crystal & symmetry & theory & remark & result \\
\hline
AcAlF6 & R-3m & r2SCAN with spin–orbit coupling & - & r2SCAN gap with the coupling 8.55 eV \\
MoCo$_{2}$B$_{4}$ & #71 & r2SCAN meta-GGA & - & states at the Fermi level 0.26 per eV per atom \\
Mn$_{3}$Fe & #123 & r2SCAN meta-GGA & - & site moments (Fe) 2.37 μB \\
Sr2PtTeO6 & C2/m & r2SCAN meta-GGA & - & theoretical band gap 2.01 eV \\
Sc2Rh4InAl & P4/mmm & r2SCAN meta-GGA & - & nearest neighbours (Rh–Al) 2.68 Å; nearest neighbours (Sc–Rh) 2.68 Å; nearest neighbours (Rh–In) 2.77 Å \\
C8H11Br3Ti & P-1 & r2SCAN+rVV10 shifted to the HSE06 gap & - & refractive index at long wavelengths 1.85; electronic permittivity 3.44; refractive index at 589 nm 1.93; birefringence at long wavelengths 0.034; birefringence at 589 nm 0.042; Abbe number 14 \\
Ru$_{2}$Sn$_{3}$ & #54 & r2SCAN meta-GGA & - & interband onset 0.83 eV; sunlight absorbed by an opaque piece 50 %; daylight through a 10 nm film 21 %; width of hyperbolic range 0.00 eV; mean interband ε2 from 800 to 2500 nm 12 \\
Sc$_{5}$HfAl$_{2}$ & #55 & r2SCAN meta-GGA & - & states at the Fermi level per eV per atom of its element (Sc 3d) 0.88; states at the Fermi level per eV per atom of its element (Hf 5d) 0.93; states at the Fermi level per eV per atom of its element (Al 3p) 0.18 \\
FeCoNiPt & #47 & r2SCAN meta-GGA & - & plasma frequency 6.25 eV; rms Fermi velocity 6.15 ×10⁵ m/s; resistivity times mean free path 9.73 ×10⁻¹⁶ Ω m²; lowest plasma frequency 6.06 eV; highest plasma frequency 6.48 eV; resistivity times mean free path along best axis 8.28 ×10⁻¹⁶ Ω m² \\
KHg(CN)2I & Cmcm & r2SCAN+rVV10 & - & energy of formation -0.13 eV/atom \\
La$_{2}$Ni$_{3}$ZnAs$_{4}$ & #115 & r2SCAN meta-GGA & - & theoretical band gap 0.00 eV \\
SrSc$_{2}$Te$_{4}$ & #62 & r2SCAN+rVV10 shifted to the HSE06 gap & - & refractive index at 589 nm (along a) 3.68; refractive index at 589 nm (along b) 3.95; refractive index at 589 nm (along c) 3.94 \\
MgPdPt$_{3}$ & #11 & r2SCAN meta-GGA & - & energy of formation -0.43 eV/atom \\
HfPtGa & P-62m & r2SCAN meta-GGA & - & shear modulus 83.7 GPa; Young's modulus 217 GPa; Poisson ratio 0.30; density 14.2 g/cm³; hydrostatic bulk modulus 178 GPa; universal anisotropy index 0.21 \\
Cs$_{2}$AgAsBr$_{6}$ & #225 & r2SCAN+rVV10 & - & energy of formation -1.16 eV/atom \\
C$_{10}$H$_{11}$NO$_{3}$S & #2 & r2SCAN+rVV10 & - & gap slope with pressure -97.9 meV/GPa; theoretical gap slope with log volume 1.27 eV; theoretical least direct gap slope with log volume 1.08 eV; hydrostatic bulk modulus 13.0 GPa \\
(H$_{3}$O)LiSO$_{4}$ & #33 & r2SCAN meta-GGA & - & bulk over shear modulus 2.19; longitudinal sound speed 5.23 km/s; transverse sound speed 2.78 km/s; mean sound speed 3.11 km/s; Debye temperature 432 K; minimum lattice thermal conductivity 1.3 W/(m K) \\
Fe$_{3}$Pt & #139 & r2SCAN meta-GGA & - & permittivity at 633 nm (ε1) -7.6; permittivity at 633 nm (ε2) 25 \\
SrCrN3 & Cmcm & r2SCAN meta-GGA & - & colour CIELAB (L*) 73; colour CIELAB (a*) -4; colour CIELAB (b*) 4; colour CIELAB (C*) 6 \\
C$_{4}$H$_{6}$N$_{4}$O$_{3}$S$_{2}$ & #2 & r2SCAN+rVV10 shifted to the HSE06 gap & - & refractive index at long wavelengths 1.79; electronic permittivity 3.22; refractive index at 589 nm 1.84; birefringence at long wavelengths 0.362; birefringence at 589 nm 0.407; Abbe number 26 \\
Ba$_{2}$Mn(BO$_{3}$)$_{2}$ & #12 & r2SCAN+U & - & energy above hull 0.0 meV/atom; density 5.19 g/cm³ \\
Sr3Ga2HfO8 & P-3m1 & r2SCAN meta-GGA & - & electron mass (in the ab plane) 0.43 m_e; electron mass (along c) 0.44 m_e \\
CuCdCr4Se8 & F-43m & r2SCAN meta-GGA & - & mean Bader charge (Cu) 0.51 e; mean Bader charge (Cd) 0.80 e; mean Bader charge (Cr) 1.26 e; mean Bader charge (Se) -0.79 e \\
MnMoF$_{5}$ & #15 & r2SCAN+U & elastically unstable & elastic constant (C11) 130 GPa; elastic constant (C12) 12.4 GPa; elastic constant (C13) 58.8 GPa; elastic constant (C22) 138 GPa; elastic constant (C23) 47.5 GPa; elastic constant (C33) 113 GPa \\
LaYPd$_{2}$In$_{4}$ & #38 & r2SCAN meta-GGA & - & resistivity times mean free path along worst axis 24.8 ×10⁻¹⁶ Ω m² \\
Ag$_{2}$NbVS$_{4}$ & #187 & r2SCAN meta-GGA & - & field gradient Vzz (V) 3.72 ×10²¹ V/m²; field gradient's asymmetry (V) 1; quadrupole coupling size (V) 4.68 MHz; highest NQR line (V) 0.896 MHz \\
La3HfN4 & Cmmm & r2SCAN meta-GGA & - & plasma frequency 4.03 eV; rms Fermi velocity 7.30 ×10⁵ m/s; resistivity times mean free path 22.1 ×10⁻¹⁶ Ω m²; lowest plasma frequency 3.80 eV; highest plasma frequency 4.18 eV; resistivity times mean free path along best axis 21.3 ×10⁻¹⁶ Ω m² \\
scheelite CaWO$_{4}$ & - & r2SCAN meta-GGA & - & distance to the next valence band 0.00 eV \\
Y$_{5}$CS$_{5}$ & #12 & r2SCAN meta-GGA & - & volume 22.1 Å³/atom \\
Ag$_{2}$CuVTe$_{4}$ & #111 & r2SCAN+rVV10 & - & electron density of states mass 5.5 m_e; effective density of conduction states at 300 K 3.2e+20 per cm³; distance to the next conduction band 0.03 eV; hole mass 0.56 m_e; hole density of states mass 0.80 m_e; effective density of valence states at 300 K 1.8e+19 per cm³ \\
Y$_{2}$Sn$_{3}$Sb & #141 & r2SCAN meta-GGA & - & plasma frequency 3.48 eV; rms Fermi velocity 5.81 ×10⁵ m/s; resistivity times mean free path 25.7 ×10⁻¹⁶ Ω m²; lowest plasma frequency 2.64 eV; highest plasma frequency 3.84 eV; resistivity times mean free path along best axis 21.9 ×10⁻¹⁶ Ω m² \\
C$_{28}$H$_{28}$Cl$_{6}$Fe$_{2}$N$_{4}$O$_{2}$S$_{2}$ & #2 & r2SCAN+rVV10 & - & mean Bader basin volume (Cl) 30.6 Å³ \\